Calculated properties

Formula; Symmetry; Theory; Result; expt.
CuGe12Si16P3; P1, triclinic; DFT-r2SCAN; "density ρ 3.71 g/cc; ΔE vs. competing phases 70 meV per atom; cohesive energy of the solid 4.21 eV atom⁻¹"; -
TiTa6W5; Immm, orthorhombic; DFT-r2SCAN; "density ρ 16.84 g/cc; ΔE vs. competing phases 13 meV per atom; cohesive energy of the solid 7.74 eV atom⁻¹; total DOS at the Fermi energy 0.80 per eV per atom"; -
MgNi3Si2; C2/m, monoclinic; DFT-r2SCAN; "density ρ 5.52 g/cc; ΔE vs. competing phases 58 meV per atom; cohesive energy of the solid 4.61 eV atom⁻¹; total DOS at the Fermi energy 0.43 per eV per atom"; -
KZrS2; R-3m, rhombohedral; DFT-r2SCAN; "density ρ 3.59 g/cc; ΔE vs. competing phases 2 meV per atom; cohesive energy of the solid 4.86 eV atom⁻¹; total DOS at the Fermi energy 0.41 per eV per atom"; -
Zr4TaAl3; I4/mcm, tetragonal; DFT-r2SCAN; "density ρ 6.54 g/cc; ΔE vs. competing phases 37 meV per atom; cohesive energy of the solid 5.59 eV atom⁻¹; total DOS at the Fermi energy 0.60 per eV per atom"; -
CrSbF10; P21/c; r2SCAN+U; "density ρ 3.60 g/cc; ΔE vs. competing phases -19 meV per atom"; -
Fe4Al3Si; P4/mmm, tetragonal; DFT-r2SCAN; "density ρ 5.83 g/cc; ΔE vs. competing phases 31 meV per atom; cohesive energy of the solid 4.50 eV atom⁻¹; total DOS at the Fermi energy 0.39 per eV per atom"; -
Nb2PdSe6; C2/m, monoclinic; DFT-PBEsol; "density ρ 6.53 g/cc; ΔE vs. competing phases -2 meV per atom; total DOS at the Fermi energy 0.21 per eV per atom"; -
Li2Fe3SbO8; P63mc, hexagonal; r2SCAN+U; "density ρ 4.87 g/cc; ΔE vs. competing phases 16 meV per atom"; -
AcCdIn2; Pnma; DFT-r2SCAN; "density ρ 8.01 g/cc; ΔE vs. competing phases 25 meV per atom; cohesive energy of the solid 2.85 eV atom⁻¹; total DOS at the Fermi energy 0.49 per eV per atom"; -
Ba3Ag4Au4; Immm; DFT-r2SCAN; "density ρ 9.51 g/cc; ΔE vs. competing phases 42 meV per atom; cohesive energy of the solid 3.33 eV atom⁻¹; total DOS at the Fermi energy 0.41 per eV per atom"; -
ThCu3; P63/mmc; DFT-r2SCAN; "density ρ 9.84 g/cc; ΔE vs. competing phases 76 meV per atom; cohesive energy of the solid 4.49 eV atom⁻¹; total DOS at the Fermi energy 0.48 per eV per atom"; -
Ag4Hg3Sn2Se9; P1, triclinic; r2SCAN+rVV10; "density ρ 6.79 g/cc; ΔE vs. competing phases 28 meV per atom; cohesive energy of the solid 2.81 eV atom⁻¹"; -
AlSiCN; P3m1, trigonal; DFT-PBEsol; "density ρ 3.23 g/cc; ΔE vs. competing phases 34 meV per atom"; -
Mg3Ag6Zn; P4mm, tetragonal; DFT-r2SCAN; "density ρ 7.53 g/cc; ΔE vs. competing phases 22 meV per atom; cohesive energy of the solid 2.51 eV atom⁻¹; total DOS at the Fermi energy 0.27 per eV per atom"; -
LaCu3; P63/mmc, hexagonal; DFT-r2SCAN; "density ρ 7.27 g/cc; ΔE vs. competing phases 84 meV per atom; cohesive energy of the solid 3.98 eV atom⁻¹; total DOS at the Fermi energy 0.65 per eV per atom"; -
BiBO3; P21/c, monoclinic; DFT-r2SCAN; "density ρ 6.77 g/cc; ΔE vs. competing phases 0 meV per atom; cohesive energy of the solid 5.38 eV atom⁻¹"; -
NiSiO3; C2/c, monoclinic; r2SCAN+U; "density ρ 4.17 g/cc; ΔE vs. competing phases 21 meV per atom"; -
orthorhombic Ba2In2O5; -; DFT-r2SCAN; "density ρ 6.33 g/cc; ΔE vs. competing phases 1 meV per atom; cohesive energy of the solid 4.88 eV atom⁻¹"; -
Zn2Sn2SbP3; C2; DFT-r2SCAN; "density ρ 4.92 g/cc; ΔE vs. competing phases 34 meV per atom; cohesive energy of the solid 2.97 eV atom⁻¹"; -
TiNb3O6; R-3; DFT-r2SCAN; "density ρ 5.37 g/cc; ΔE vs. competing phases -53 meV per atom; cohesive energy of the solid 6.87 eV atom⁻¹"; -
KRuP; P4/nmm, tetragonal; DFT-r2SCAN; "density ρ 3.37 g/cc; ΔE vs. competing phases -58 meV per atom; cohesive energy of the solid 4.18 eV atom⁻¹; total DOS at the Fermi energy 0.35 per eV per atom"; -
alpha-Sn; -; r2SCAN+rVV10; "density ρ 5.66 g/cc; ΔE vs. competing phases 0 meV per atom; cohesive energy of the solid 3.47 eV atom⁻¹; total DOS at the Fermi energy 0.01 per eV per atom"; density 5770 kg/m³ (grey, 298 K), cohesive energy 3.12 eV per atom (α)
Ba24YSc23O60; Pm, monoclinic; DFT-r2SCAN; "density ρ 5.26 g/cc; ΔE vs. competing phases 22 meV per atom; cohesive energy of the solid 6.35 eV atom⁻¹"; -